Simulation summary

According to PBEsol ΔSCF on r2SCAN+rVV10 geometries, an O atom (in C6O5W; bonded to C; O-C 1.14 Å) of reacted W(CO)6 (split into C6O5W (on Si and Ti) and O (on Si and Ti)) on bare C54-TiSi2(001) (coverage 0.64 per nm²) (remark: its lab check passed, but had no case like this; the thin slab distorts; the surface is metastable, as it has a lower form; other products may be lower) has an O 1s BE (vs. EF, one-point calibration to experiment) of 533.26 eV.
According to ωB97M-V//ωB97X-D3(BJ), the product complex for the gas-phase protonolysis reaction NbF5 + HBr → NbBrF4 + HF (singlet spin state) (remark: not checked against measurements) has a relative enthalpy ΔH at 298 K (isolated reactants taken as zero) of 3.8 kJ/mol.
According to LAK on r2SCAN geometries, an O atom (bonded to 4 In; 3.01 Å from the defect) at an O vacancy holding one H (charge -1; as H on metal; the missing O was bonded to 4 In; nearest metals In at 1.7 Å, In at 2.3 Å, In at 2.4 Å, In at 2.7 Å and In at 3.2 Å) in amorphous indium-gallium oxide (3:1 In:Ga) (remark: such values missed their lab check; a learned potential made the glass; it may ionize in a larger cell; metals trap two of the electrons, and in HSE06 such forms are almost never as stable as charge +1) has a NQCC C_Q for ¹⁷O of 1.94 MHz.
According to PBEsol at r2SCAN's lattice, magnesium replacing aluminum paired with the hydrogen interstitial (Mg(Al)–H(i)) in theta-alumina (charge state 0, C1 symmetry) has a H–O bond length at the defect of 1.020 Å and a H...O separation between the hydrogen of the defect and the closest acceptor it points towards of 1.655 Å.
At the r2SCAN (VASP) level, In substituting for Ag at the (111) coherent twin boundary in silver (Ag) (Fm-3m) (vs. its position in the bulk host) (remark: not checked against measurements) shows an E_seg (hexagonal stacking, 0.0 Å from the fault midplane) of -0.018 eV, a site energy at 2.4 Å from the fault center (cubic stacking) of -0.004 eV and a site energy at 4.8 Å from the fault center (cubic stacking) of 0.000 eV.
According to r2SCAN on r2SCAN+rVV10 geometries, one H2O molecule in Si30B8O72 model of borosilicate glass with four B for every 15 Si (energetically preferred site in one glass model, centered 2.14 Å from the nearest atom of the unperturbed network, closest approach O–B at 1.79 Å) (remark: not checked against measurements; the glass is a bond-switching model) has an insertion energy (from the gas phase, negative when bound) of -0.36 eV.
According to RPBE on rescaled r2SCAN geometries, (0001) cleavage with Cu replacing Ru atoms at the fracture plane in ruthenium (Ru) (P6_3/mmc) (15.79 Cu atoms/nm² (1 per primitive in-plane cell), charge-neutral supercell, cleaved between atomic layers 2.13 Å apart) (remark: not checked against measurements) has a relaxed cleavage energy (sum over both faces) of 2.99 J/m2.
According to r2SCAN+rVV10, the etch step COF2(g) → COF (on 1 Mg and 1 O) + F (on 2 Mg), with the surface's Mg-O parted (COF2 breaking its C-F bond) on pristine MgO(100) (computational cell spanning 1.41 nm² in the surface plane) (remark: the saddle covers only a later part of the step; the saddle may be that of another motion; charges from the smooth valence density) has a q_Bader(TS) summed over the atoms from the gas of -0.42 e.
At the rev-vdW-DF2 level, H transfer to the surface (C2H5* → CH3CH* + H*) on the Al-terminated Al3Ti(110) slab with a preadsorbed C layer of 10.7 atoms nm⁻² (1.4 nm² of surface per periodic cell) (remark: the layer has a lower arrangement that the search missed; the barrier may be too high, as the path starts above the reactants' lowest state; the surface itself rearranges; counts from the reactant's rearranged layer; the top may be too high, as its layer is in a higher form than the reactant's; may include a further rebuilding of the surface) shows a C-H bond length in the transition state (breaking bond) of 1.59 Å, a rigid-slab imaginary frequency at the first-order saddle point, given as a positive number of 1220 cm-1 and a ZPE correction to Ea,fwd of -0.15 eV.
According to RPBE//rev-vdW-DF2, SiBrI3 surface species on a Mo5Si3(110) slab with silicon termination (remark: the same calculation in rev-vdW-DF2 missed its lab check on binding energies) has a G_ads (harmonic), 10 Pa, 200 °C of 0.73 eV, a G_ads (harmonic), 10 Pa, 300 °C of 1.00 eV and a G_ads (harmonic), 10 Pa, 400 °C of 1.28 eV.
At the HSE06 on r2SCAN geometries level, an O atom (bonded to 1 In and 2 Zn; 2.75 Å from the defect) at an O vacancy holding one H (charge -1; as H on metal; the missing O was bonded to 1 In, 1 Ga and 2 Zn; nearest metals Ga at 1.7 Å, Zn at 1.9 Å, In at 2.1 Å, Zn at 2.2 Å and Zn at 3.4 Å) in a-InGaZnO4 cooled at a rate of 270 × 10¹² K/s (remark: such values missed their lab check; a learned potential made the glass; metals trap two of the electrons, and in HSE06 such forms are almost never as stable as charge +1) shows a NQCC C_Q for ¹⁷O of 3.00 MHz.
According to LAK on r2SCAN geometries, a Zn atom (bonded to 4 O; 2.54 Å from the defect) at interstitial H (charge +1; as a hydroxyl; nearest metals Ga at 2.4 Å, Zn at 2.5 Å, In at 2.6 Å, In at 2.8 Å and Zn at 3.4 Å) in amorphous In-Ga-Zn-O (In:Ga:Zn = 1:4:1) (remark: such values missed their lab check; a learned potential made the glass) has an electric quadrupole interaction constant C_Q(⁶⁷Zn) of 25.6 MHz.
At the r2SCAN level, ZnO (wurtzite), Na content 25% and Al content 25% of cation sites (cell relaxed to zero stress, single Zn24Na12Al12O48 SQS, lowest-energy polarization inversion path found with no imposed uniformity, 48 f.u.) (remark: not checked against measurements) shows an energy barrier for polarization reversal of 20.0 meV per formula unit.
At the PBEsol on r2SCAN geometries level, one impact of a neutral 25 eV Kr atom on ML WSe2 (normal incidence, impact parameter 0.51 Å to a topmost Se and 1.48 Å to W at 1.7 Å below the top, T = 0 K, at maximum force on the projectile) (remark: not checked against measurements; one trajectory, not a mean) shows a potential energy relative to the slab at rest and the projectile at infinity of 12.11 eV.
According to HSE06, aluminum replacing yttrium paired with nitrogen replacing oxygen (Al(Y)–N(O)) in bixbyite yttrium oxide (charge +2, spin 1/2, on the Y site with 6 O at a mean 2.28 Å, about C1 symmetry, nucleus: Y with 6 O at 2.19 to 2.44 Å, 3.35 Å from the atom with the most spin) has a spin density integrated over the atom's Voronoi cell of 0.006 electrons, a PAW-sphere s spin population of the atom of 0.001 electrons, a p-orbital spin population in the atom's PAW sphere of 0.004 electrons, an atomic d spin population ρd (PAW sphere) of 0.005 electrons and a f-electron spin density integrated over the atomic PAW sphere of 0.001 electrons.
According to HSE06, nitrogen replacing oxygen paired with strontium replacing hafnium (N(O)–Sr(Hf)) in polar orthorhombic hafnium oxide (Pca2_1) (ground-state configuration in each charge state) (remark: the supercell may bias an open shell's anisotropy; not checked against measurements) has a (0/-1) charge transition level above the VBM at -1.5% hydrostatic volume change of 2.175 eV, a (0/-1) charge transition level above the VBM at +1.5% hydrostatic volume change of 2.280 eV, a (0/-1) charge transition level above the VBM at -2% biaxial strain in the (001) plane of 2.136 eV, a (0/-1) charge transition level above the VBM at +2% biaxial strain in the (001) plane of 2.326 eV, a defect level E(0/-1) − Ev, uniaxially stressed along [100] to -1% strain of 2.204 eV and a defect level E(0/-1) − Ev, uniaxially stressed along [100] to +1% strain of 2.248 eV.
At the r2SCAN+rVV10 level, molybdenum disulfide (MoS2) (P6_3/mmc) (polytype 2H, shear plane (0001), shear direction [1-100], other σij = 0) shows a length of the most stretched Mo–S bond at 0% shear strain of 2.404 Å, a length of the most stretched Mo–S bond at 1.4% shear strain of 2.404 Å, a length of the most stretched Mo–S bond at 2.4% shear strain of 2.405 Å, a length of the most stretched Mo–S bond at 3% shear strain of 2.405 Å, a length of the most stretched Mo–S bond at 3.5% shear strain of 2.405 Å and a length of the most stretched Mo–S bond at 4.4% shear strain of 2.405 Å.
At the LAK on r2SCAN geometries level, Pb-doped ZnO (P63mc, 6.25% of Zn sites substituted, 2.6×10²¹ cm⁻³) (neutral dopants in a periodic supercell, undoped r2SCAN lattice parameters, without SOC) (remark: not checked against measurements; one dopant per cell can't show mixed charge states) shows a free carriers per dopant in the host bands of 0.00.
At the RPBE//r2SCAN+rVV10 level, the etch step (*N)2SiF2 + PF3(g) → (*N)SiF3 + *N(PF2) (PF3 breaking the Si-N back bond; once the site has reacted with 1 HF; the site also has a dative bond to *NH2) on β-Si3N4(0001) with 6.0 NH2 and 6.0 NH per nm² (1.50 nm² cell) (remark: r2SCAN+rVV10 missed its lab check on barriers; other bonds change too) shows an E(TS) − E(adsorbed reactants) of 3.08 eV, a transition state energy ETS referenced to the free reactants of 3.10 eV and an activation energy Ea of the reverse reaction from an intermediate of 1.48 eV.
At the rev-vdW-DF2 level, the surface reaction H2O_ads → OH_ads + H_ads on Ir(211) with 9.1 × 10¹⁴ cm⁻² of preadsorbed O (1.09 nm² of surface per periodic cell) (remark: this method missed its lab check on clean surfaces' barriers; the layer has a lower arrangement that the search missed; the search may have missed a lower arrangement of the layer) shows an intrinsic activation energy of the surface step, from the adsorbed reactant of 1.35 eV, an ETS − E(gas-phase reactant) of 0.35 eV and a change in transition-state energy from the clean surface, with both energies relative to the gas of 0.46 eV.
According to r2SCAN+rVV10, a surface O atom (bonded to H and Si, and to Ga of the adsorbate; donating an H bond to O; 0.1 Å below the adsorbate-free surface's top heavy atom) beside intact adsorbed GaBr3 on hydroxylated α-cristobalite SiO2(101) (single silanols, 4.9 OH/nm²) (coverage 0.61 × 10¹⁴ cm⁻²) has a length of the O–H bond of 0.98 Å, a length of the O–Si bond of 1.68 Å, a substrate–adsorbate bond distance d(O–Ga) of 2.01 Å and a H···acceptor distance of the hydrogen bond donated to O of 2.04 Å.
According to HSE06+D3(BJ), a regular Al-O bond near the interface of amorphous Al2O3 on monolayer WSe2 (1.8 Å into the amorphous Al2O3 from interface 1, total charge 0, reaction: among the atoms of Al-O + HF, a step that breaks Al-O and O-H and forms Al-F and O-H) (remark: one path at one site in one model; a more direct path may be much lower; an end point may not be fully relaxed; may include a change elsewhere in the stack; not checked against measurements) has an ETS − EIS of 0.75 eV and an activation energy for the reverse reaction, Ea,r of 0.08 eV.
At the rev-vdW-DF2 level, the reaction Ti(N(CH3)2)2Cl2* → Ti(CH3NCH2)(N(CH3)2)Cl2* + H* on Al-terminated γ-TiAl(110) precovered with 3.7 N(CH3)2 per nm² (1.37 nm² of surface per periodic cell) (remark: this method missed its lab check on clean surfaces' barriers; the program warned about an electronic state; no saddle was found on the path; it binds differently on the clean surface) shows a shift in the gas-referenced energy maximum of the proposed path relative to the clean surface of 2.08 eV.
According to rev-vdW-DF2, Al(CH3)3 adsorbed on Rh(111) already carrying 11.9 Al adatoms per square nanometre (1.01 nm² of surface per periodic cell) (remark: this method missed its lab check on clean surfaces; an adsorbed state may be short-lived; the search may have missed a lower arrangement of the layer; it binds differently on the clean surface) has an adsorption energy difference from the bare surface (positive if weaker) of 1.63 eV.